| crystal | space group | theory | atomic volume [Å^3/atom] |
|---|---|---|---|
| Hg7O6Cl2 | P-1 | r²SCAN | 19.3 |